Simulation summary

CH<sub>3</sub> on the (110) surface of tungsten; detailed balance with unit sticking on rev-vdW-DF2 (remark: this method missed its lab check on binding energies); lg(k<sub>des</sub>/s⁻¹) at T = 200 °C: -11.5; lg(k<sub>des</sub>/s⁻¹) at T = 300 °C: -6.5; lg(k<sub>des</sub>/s⁻¹) at T = 400 °C: -3.1
CH3CH2CH2CH3 adsorbed on Ir(111); detailed balance with unit sticking on rev-vdW-DF2 (remark: this method missed its lab check on binding energies); lg(k<sub>des</sub>/s⁻¹) at T = 200 °C: 10.3; lg(k<sub>des</sub>/s⁻¹) at T = 300 °C: 11.2; lg(k<sub>des</sub>/s⁻¹) at T = 400 °C: 11.8
SiClI<sub>3</sub>* on the Si-terminated hexagonal MoSi<sub>2</sub>(10-11) surface; detailed balance with unit sticking on r2SCAN+rVV10//rev-vdW-DF2 (remark: the same calculation in rev-vdW-DF2 missed its lab check on binding energies); lg(k<sub>des</sub>/s⁻¹) at T = 200 °C: 10.4; lg(k<sub>des</sub>/s⁻¹) at T = 300 °C: 11.6; lg(k<sub>des</sub>/s⁻¹) at T = 400 °C: 12.3
adsorbed Al(N(CH<sub>3</sub>)<sub>2</sub>)I2 on γ-TiAl(110) with Al termination; detailed balance with unit sticking on r2SCAN+rVV10//rev-vdW-DF2 (remark: the same calculation in rev-vdW-DF2 missed its lab check on binding energies; some starts fell apart, so it may be short-lived; the slab's lower magnetic state isn't used); lg(k<sub>des</sub>/s⁻¹) at T = 200 °C: -9.8; lg(k<sub>des</sub>/s⁻¹) at T = 300 °C: -4.9; lg(k<sub>des</sub>/s⁻¹) at T = 400 °C: -1.4
PF<sub>3</sub>(ads) on CoSi<sub>2</sub>(110) with Co/Si termination; detailed balance with unit sticking on RPBE//rev-vdW-DF2 (remark: the same calculation in rev-vdW-DF2 missed its lab check on binding energies); lg(k<sub>des</sub>/s⁻¹) at T = 200 °C: 7.6; lg(k<sub>des</sub>/s⁻¹) at T = 300 °C: 9.1; lg(k<sub>des</sub>/s⁻¹) at T = 400 °C: 10.1
AlH<sub>3</sub>(N(CH<sub>3</sub>)<sub>3</sub>) surface species on Al/Ni-terminated NiAl(110); detailed balance with unit sticking on rev-vdW-DF2 (remark: this method missed its lab check on binding energies); lg(k<sub>des</sub>/s⁻¹) at T = 200 °C: -2.9; lg(k<sub>des</sub>/s⁻¹) at T = 300 °C: 0.6; lg(k<sub>des</sub>/s⁻¹) at T = 400 °C: 3.0
CH3CCC(CH3)O adsorbed on Al-terminated RuAl(100); detailed balance with unit sticking on r2SCAN+rVV10//rev-vdW-DF2 (remark: the same calculation in rev-vdW-DF2 missed its lab check on binding energies); lg(k<sub>des</sub>/s⁻¹) at T = 200 °C: -11.3; lg(k<sub>des</sub>/s⁻¹) at T = 300 °C: -6.0; lg(k<sub>des</sub>/s⁻¹) at T = 400 °C: -2.3
Si<sub>3</sub>H<sub>8</sub>(ads) on Ti<sub>5</sub>Si<sub>3</sub>(0001) with Si/Ti termination; detailed balance with unit sticking on optB88-vdW//rev-vdW-DF2 (remark: the same calculation in rev-vdW-DF2 missed its lab check on binding energies; the program warned about an electronic state); lg(k<sub>des</sub>/s⁻¹) at T = 200 °C: -8.5; lg(k<sub>des</sub>/s⁻¹) at T = 300 °C: -3.9; lg(k<sub>des</sub>/s⁻¹) at T = 400 °C: -0.7
Al(N(CH3)2)Br2 adsorbed on Al/Sc-terminated Al3Sc(111); detailed balance with unit sticking on RPBE//rev-vdW-DF2 (remark: the same calculation in rev-vdW-DF2 missed its lab check on binding energies); lg(k<sub>des</sub>/s⁻¹) at T = 200 °C: 10.7; lg(k<sub>des</sub>/s⁻¹) at T = 300 °C: 12.0; lg(k<sub>des</sub>/s⁻¹) at T = 400 °C: 12.9
AlCl adsorbed on Co(0001); detailed balance with unit sticking on r2SCAN+rVV10//rev-vdW-DF2 (remark: the same calculation in rev-vdW-DF2 missed its lab check on binding energies); lg(k<sub>des</sub>/s⁻¹) at T = 200 °C: -16.5; lg(k<sub>des</sub>/s⁻¹) at T = 300 °C: -11.0; lg(k<sub>des</sub>/s⁻¹) at T = 400 °C: -7.1
CH<sub>2</sub>CNH on the (111) surface of copper; detailed balance with unit sticking on rev-vdW-DF2 (remark: this method missed its lab check on binding energies); lg(k<sub>des</sub>/s⁻¹) at T = 200 °C: 10.3; lg(k<sub>des</sub>/s⁻¹) at T = 300 °C: 11.6; lg(k<sub>des</sub>/s⁻¹) at T = 400 °C: 12.5
Al(iPr-amd)I2* on the mixed Al/Co termination of CoAl(110), iPr-amd: N,N'-diisopropylacetamidinate; detailed balance with unit sticking on rev-vdW-DF2 (remark: this method missed its lab check on binding energies; an adsorbate has partly split); lg(k<sub>des</sub>/s⁻¹) at T = 200 °C: -18.5; lg(k<sub>des</sub>/s⁻¹) at T = 300 °C: -12.0; lg(k<sub>des</sub>/s⁻¹) at T = 400 °C: -7.4
1,3-cyclohexadiene molecule adsorbed on the (111) surface of nickel, chd: 1,3-cyclohexadiene; detailed balance with unit sticking on optB88-vdW//rev-vdW-DF2 (remark: the same calculation in rev-vdW-DF2 missed its lab check on binding energies); lg(k<sub>des</sub>/s⁻¹) at T = 200 °C: -0.4; lg(k<sub>des</sub>/s⁻¹) at T = 300 °C: 2.7; lg(k<sub>des</sub>/s⁻¹) at T = 400 °C: 4.9
CH<sub>3</sub>CH<sub>2</sub>CH<sub>3</sub> on Al-terminated Al<sub>3</sub>Ta(110); detailed balance with unit sticking on optB88-vdW//rev-vdW-DF2 (remark: the same calculation in rev-vdW-DF2 missed its lab check on binding energies); lg(k<sub>des</sub>/s⁻¹) at T = 200 °C: 11.6; lg(k<sub>des</sub>/s⁻¹) at T = 300 °C: 12.1; lg(k<sub>des</sub>/s⁻¹) at T = 400 °C: 12.4
F_ad on the Al/Ir-terminated (110) facet of IrAl; detailed balance with unit sticking on r2SCAN+rVV10//rev-vdW-DF2 (remark: the same calculation in rev-vdW-DF2 missed its lab check on binding energies); lg(k<sub>des</sub>/s⁻¹) at T = 200 °C: -30.8; lg(k<sub>des</sub>/s⁻¹) at T = 300 °C: -23.0; lg(k<sub>des</sub>/s⁻¹) at T = 400 °C: -17.5
SiO on Si-terminated Mo<sub>5</sub>Si<sub>3</sub>(110); detailed balance with unit sticking on optB88-vdW//rev-vdW-DF2 (remark: the same calculation in rev-vdW-DF2 missed its lab check on binding energies); lg(k<sub>des</sub>/s⁻¹) at T = 200 °C: -6.5; lg(k<sub>des</sub>/s⁻¹) at T = 300 °C: -2.5; lg(k<sub>des</sub>/s⁻¹) at T = 400 °C: 0.3
atomic F adsorbed on N-terminated ε-TaN(10-11); detailed balance with unit sticking on RPBE//rev-vdW-DF2 (remark: the same calculation in rev-vdW-DF2 missed its lab check on binding energies); lg(k<sub>des</sub>/s⁻¹) at T = 200 °C: -47.2; lg(k<sub>des</sub>/s⁻¹) at T = 300 °C: -36.5; lg(k<sub>des</sub>/s⁻¹) at T = 400 °C: -28.9
CH<sub>3</sub>OH adsorbed on Ni-terminated δ-Ni<sub>2</sub>Si(100) (axes b < a < c); detailed balance with unit sticking on RPBE//rev-vdW-DF2 (remark: the same calculation in rev-vdW-DF2 missed its lab check on binding energies); lg(k<sub>des</sub>/s⁻¹) at T = 200 °C: 13.3; lg(k<sub>des</sub>/s⁻¹) at T = 300 °C: 13.7; lg(k<sub>des</sub>/s⁻¹) at T = 400 °C: 13.9
AlCpCl2 adsorbed on Al-terminated θ-CuAl2(001); detailed balance with unit sticking on optB88-vdW//rev-vdW-DF2 (remark: the same calculation in rev-vdW-DF2 missed its lab check on binding energies); lg(k<sub>des</sub>/s⁻¹) at T = 200 °C: -2.8; lg(k<sub>des</sub>/s⁻¹) at T = 300 °C: 0.5; lg(k<sub>des</sub>/s⁻¹) at T = 400 °C: 2.9
CH<sub>3</sub>CHNCH<sub>3</sub> adsorbed on Ru/Si-terminated CsCl-type RuSi(110); detailed balance with unit sticking on r2SCAN+rVV10//rev-vdW-DF2 (remark: the same calculation in rev-vdW-DF2 missed its lab check on binding energies); lg(k<sub>des</sub>/s⁻¹) at T = 200 °C: 4.5; lg(k<sub>des</sub>/s⁻¹) at T = 300 °C: 6.6; lg(k<sub>des</sub>/s⁻¹) at T = 400 °C: 8.0
Al(N(CH<sub>3</sub>)<sub>2</sub>)(C<sub>2</sub>H<sub>5</sub>)<sub>2</sub>/Al<sub>3</sub>Ti(110) (Al-terminated); detailed balance with unit sticking on optB88-vdW//rev-vdW-DF2 (remark: the same calculation in rev-vdW-DF2 missed its lab check on binding energies; some starts fell apart, so it may be short-lived); lg(k<sub>des</sub>/s⁻¹) at T = 200 °C: -0.3; lg(k<sub>des</sub>/s⁻¹) at T = 300 °C: 3.0; lg(k<sub>des</sub>/s⁻¹) at T = 400 °C: 5.4
SiCl<sub>3</sub>CH<sub>3</sub> on the Si-terminated (111) surface of C54-phase TiSi<sub>2</sub>; detailed balance with unit sticking on r2SCAN+rVV10//rev-vdW-DF2 (remark: the same calculation in rev-vdW-DF2 missed its lab check on binding energies); lg(k<sub>des</sub>/s⁻¹) at T = 200 °C: 12.5; lg(k<sub>des</sub>/s⁻¹) at T = 300 °C: 13.0; lg(k<sub>des</sub>/s⁻¹) at T = 400 °C: 13.4
Cl_ad on the N/Ti-terminated (100) facet of TiN; detailed balance with unit sticking on optB88-vdW//rev-vdW-DF2 (remark: the same calculation in rev-vdW-DF2 missed its lab check on binding energies); lg(k<sub>des</sub>/s⁻¹) at T = 200 °C: -28.2; lg(k<sub>des</sub>/s⁻¹) at T = 300 °C: -20.9; lg(k<sub>des</sub>/s⁻¹) at T = 400 °C: -15.7
EtCpH adsorbed on Ru(10-11), EtCpH: 1-ethylcyclopentadiene; detailed balance with unit sticking on RPBE//rev-vdW-DF2 (remark: the same calculation in rev-vdW-DF2 missed its lab check on binding energies); lg(k<sub>des</sub>/s⁻¹) at T = 200 °C: 10.3; lg(k<sub>des</sub>/s⁻¹) at T = 300 °C: 11.9; lg(k<sub>des</sub>/s⁻¹) at T = 400 °C: 12.9